Computed values

With r2SCAN+rVV10, we obtain for wurtzite zinc telluride (space group P63mc) a valence-band hole effective mass within the ab plane of 0.62 mₑ and a hole effective mass along the c axis of 1.0 mₑ. When ZnTe (phase not stated) is measured, the hole mass is 0.6 m_e (weighted average). When ZnTe (zincblende, F-43m) is measured, the hole mass is 0.65 m_e (300 K).

With r2SCAN+rVV10, we obtain for C5H4Cl2Cu3N3 (space group P21/m) a mh* (14° from c) of 6.2 mₑ, a b-axis hole effective mass of 15 mₑ and a hole effective mass at 14° from the normal to the bc plane of 49 mₑ.

Calculations on Rb2CdU2Te6 (space group C2/m) with r2SCAN+rVV10 yield a hole eff. mass (a direction) of 4.2 mₑ and a b-axis hole effective mass of 5.5 mₑ.

Calculations on Pr2Pd2O5 (space group P42/m) with r2SCAN meta-GGA yield a valence-band hole effective mass within the ab plane of 7.4 mₑ and a hole effective mass along the c axis of 3.6 mₑ.

With r2SCAN meta-GGA, we obtain for barium cyanate (BaC2O2N2) (space group R-3c) a valence-band hole effective mass within the ab plane of 11 mₑ and a hole effective mass along the c axis of 45 mₑ.

With r2SCAN+rVV10, we obtain for HfP2S7 (space group Fddd) a hole effective mass along the c axis of 1.6 mₑ, a hole eff. mass (a direction) of 2.4 mₑ and a b-axis hole effective mass of 3.2 mₑ.

With r2SCAN+rVV10, we obtain for strontium indium sulfide (SrIn2S4) (space group Cccm) a b-axis hole effective mass of 0.69 mₑ, a hole effective mass along the c axis of 1.4 mₑ and a hole eff. mass (a direction) of 1.6 mₑ.

Calculations on RbCa(CO3)F (space group P-6m2) with r2SCAN meta-GGA yield a valence-band hole effective mass within the ab plane of 1.1 mₑ.

With r2SCAN meta-GGA, we obtain for K3PO3S (space group R3c) a valence-band hole effective mass within the ab plane of 33 mₑ and a hole effective mass along the c axis of 18 mₑ.

With r2SCAN meta-GGA, we obtain for Na3MnOS3 (space group Cmc21) a hole effective mass along the c axis of 6.5 mₑ, a b-axis hole effective mass of 6.6 mₑ and a hole eff. mass (a direction) of 9.8 mₑ.

With r2SCAN+U, we obtain for monoclinic ferric arsenate a hole effective mass at 7° from the normal to the bc plane of 3.0 mₑ, a mh* (7° from c) of 4.3 mₑ and a b-axis hole effective mass of 9.7 mₑ.

With r2SCAN meta-GGA, we obtain for Cd3O2F2 (space group P21/c) a hole mass along an axis tilted 6° from [10−1] of 3.2 mₑ, a b-axis hole effective mass of 4.0 mₑ and a hole mass along an axis tilted 5° from [101] of 4.4 mₑ.

Calculations on Cs2ThBr5Cl (space group I4mm) with r2SCAN+rVV10 yield a valence-band hole effective mass within the ab plane of 1.4 mₑ and a hole effective mass along the c axis of 7.1 mₑ.

Calculations on AlZrSbO6 (space group P42nm) with r2SCAN meta-GGA yield a valence-band hole effective mass within the ab plane of 1.7 mₑ and a hole effective mass along the c axis of 2.0 mₑ.

Calculations on V2O3F (space group Amm2) with r2SCAN+U yield a b-axis hole effective mass of 1.7 mₑ, a hole effective mass along the c axis of 1.7 mₑ and a hole eff. mass (a direction) of 5.5 mₑ.

Calculations on KLaSiS4 (space group P21/m) with r2SCAN+rVV10 yield a b-axis hole effective mass of 0.29 mₑ and a hole eff. mass (3° from a) of 12 mₑ.

Calculations on Cs2ZrP2 (space group Ibam) with r2SCAN+rVV10 yield a hole effective mass along the c axis of 0.21 mₑ, a b-axis hole effective mass of 0.83 mₑ and a hole eff. mass (a direction) of 2.5 mₑ.

Calculations on InBr2Cl (space group Cm) with r2SCAN+rVV10 yield a hole eff. mass (a direction) of 1.3 mₑ, a b-axis hole effective mass of 3.3 mₑ and a hole effective mass perpendicular to the ab plane of 20 mₑ.

With r2SCAN meta-GGA, we obtain for Ba3Al2ZrO8 (space group P-3m1) a valence-band hole effective mass within the ab plane of 4.3 mₑ and a hole effective mass along the c axis of 5.0 mₑ.

Calculations on ScInCl6 (space group C2) with r2SCAN+rVV10 yield a hole mass along an axis tilted 13° from [101] of 1.3 mₑ, a hole mass along an axis tilted 12° from [10−1] of 5.3 mₑ and a b-axis hole effective mass of 11 mₑ.

With r2SCAN+U, we obtain for FeGeSbO6 (space group P-31c) a valence-band hole effective mass within the ab plane of 5.5 mₑ and a hole effective mass along the c axis of 1.7 mₑ.

Calculations on NaIn3S5 (space group Pbam) with r2SCAN meta-GGA yield a hole effective mass along the c axis of 2.1 mₑ, a hole eff. mass (a direction) of 2.4 mₑ and a b-axis hole effective mass of 3.0 mₑ.

Calculations on Li2TlNbS4 (space group I-42m) with r2SCAN meta-GGA yield a valence-band hole effective mass within the ab plane of 0.61 mₑ and a hole effective mass along the c axis of 1.1 mₑ.

Calculations on Be2PH (space group Pm) with r2SCAN meta-GGA yield a hole mass along an axis tilted 5° from [101] of 0.38 mₑ, a b-axis hole effective mass of 0.58 mₑ and a hole mass along an axis tilted 9° from [10−1] of 1.5 mₑ.

Calculations on NaMoO2(PO4) (space group P21/c) with r2SCAN meta-GGA yield a hole eff. mass (a direction) of 5.0 mₑ, a b-axis hole effective mass of 17 mₑ and a hole effective mass perpendicular to the ab plane of 35 mₑ.

With r2SCAN+rVV10, we obtain for Na2MgZrTe4 (space group P2/m) a b-axis hole effective mass of 0.27 mₑ, a hole eff. mass (a direction) of 0.41 mₑ and a hole effective mass perpendicular to the ab plane of 3.3 mₑ.

With r2SCAN+rVV10, we obtain for C12H14I2N2O8 (space group P-1) a mh* (10° from b) of 9.9 mₑ, a hole mass along an axis tilted 15° from [10−1] of 17 mₑ and a hole mass along an axis tilted 29° from [101] of 24 mₑ.

With r2SCAN meta-GGA, we obtain for NaLiLu2F8 (space group Cmcm) a hole effective mass along the c axis of 27 mₑ and a b-axis hole effective mass of 40 mₑ.

With r2SCAN+U, we obtain for ZnMnIn2O6 (space group R3) a valence-band hole effective mass within the ab plane of 4.8 mₑ and a hole effective mass along the c axis of 4.8 mₑ.

With r2SCAN+U+rVV10, we obtain for ScCrI6 (space group P-31m) a valence-band hole effective mass within the ab plane of 1.2 mₑ and a hole effective mass along the c axis of 1.5 mₑ.

With r2SCAN+U+rVV10, we obtain for K2WBr2Cl4 (space group I4/m) a valence-band hole effective mass within the ab plane of 11 mₑ and a hole effective mass along the c axis of 18 mₑ.

With r2SCAN+rVV10, we obtain for AuInSe2 (space group P42/m) a valence-band hole effective mass within the ab plane of 1.3 mₑ and a hole effective mass along the c axis of 0.53 mₑ.